First-principles data

With r2SCAN, we obtain for a neutral O interstitial in Ba9SrCa2 (P4/mmm) (24-atom cell, from the pure elements) (remark: doubtful: two programs disagree under PBEsol) a ΔEf of -5.43 eV.
With PBEsol, we obtain for a neutral magnesium vacancy in Rh4Zr3Mg (R-3m, no. 166) (32-site supercell, all Δμ = 0 relative to the elemental phases) a ΔEf of 2.11 eV.
With PBEsol, we obtain for a neutral germanium vacancy (next to 3 Ge, 2 Si, 2 Ti and 3 V) in VTi3Ge4Si4 (C2, no. 5) (36-site supercell, all Δμ = 0 relative to the elemental phases) a ΔEf of 1.98 eV.
Calculations on a neutral platinum-on-zinc antisite in ZnPt2Sc (I4/mmm, no. 139) (32-site supercell, all Δμ = 0 relative to the elemental phases) with r2SCAN+rVV10 yield a ΔEf of -0.16 eV.
Calculations on a neutral hydrogen interstitial defect in Sn3Ga3Nb10 (P1, no. 1) (32-site supercell, all Δμ = 0 relative to the elemental phases) with r2SCAN-L (remark: doubtful: it includes the strain energy of another functional's geometry) yield a ΔEf of -0.34 eV.
With HSE06, we obtain for a neutral hydrogen interstitial defect in PbCdK2O4 (P2/m, no. 10) (32-site supercell, all Δμ = 0 relative to the elemental phases) (remark: doubtful: it includes the strain energy of another functional's geometry) a ΔEf of 0.17 eV.
With HSE06, we obtain for a neutral ruthenium vacancy (site 2 of 8) in Ru12MoW3 (Pmm2, no. 25) (32-site supercell, all Δμ = 0 relative to the elemental phases) (remark: doubtful: it includes the strain energy of another functional's geometry) a ΔEf of 3.03 eV.
With r2SCAN+rVV10, we obtain for a neutral germanium-on-sulfur antisite (site 5 of 7) in GeBi4S7 (Cm, no. 8) (36-site supercell, all Δμ = 0 relative to the elemental phases) a ΔEf of 2.71 eV.
With HSE06, we obtain for a neutral Cu-on-Al antisite in Nb2Cu3Al (P63/mmc) (36-atom cell, from the pure elements) (remark: doubtful: it includes the strain energy of another functional's geometry) a ΔEf of 1.44 eV.
Calculations on a neutral palladium vacancy (site 2 of 4) in In3Pd7 (C2/m, no. 12) (30-atom cell, Pd-rich growth conditions) with HSE06 (remark: doubtful: it includes the strain energy of another functional's geometry) yield a ΔEf of 1.35 eV.
Calculations on a neutral Rh-on-Ga antisite (5-fold site) in Ca2Rh4InGa3 (P-4m2) (30-atom cell, from the pure elements) with HSE06 (remark: doubtful: it includes the strain energy of another functional's geometry) yield a ΔEf of 2.75 eV.
With rev-vdW-DF2, we obtain for a neutral Mo-on-Zr antisite (site 1 of 3) in Zr3TiMoC5 (Cm) (30-atom cell, from the pure elements) (remark: doubtful: it includes the strain energy of another functional's geometry) a ΔEf of 1.93 eV.